DFT results

W substituting for Fe (W_Fe) (4-fold site) in triiron tetraoxide [Fd3̄m] (substituted fraction x = 1/12) was studied in GGA-PBEsol, where its lattice parameter a equals 8.473 angstrom, its average distance from the impurity site to the 4 nearest atoms equals 1.805 angstrom and its per-atom volume change ΔV/V0 equals 16.75 %.